Simulation summary

NbSTe (R3m) was studied in PBE, where its mean density of states in a window of roughly ±0.2 eV centred on E<sub>F</sub> equals 1.040 states/eV per atom and its Fermi velocity averaged over the Fermi surface equals 2.105 10⁵ m/s.
Within r2SCAN, the (11-20) surface of Be (#194) (3.4-Å-thick slab) is found to have a mean density of states in a window of roughly ±0.2 eV centred on E<sub>F</sub> of 0.143 states/eV per atom.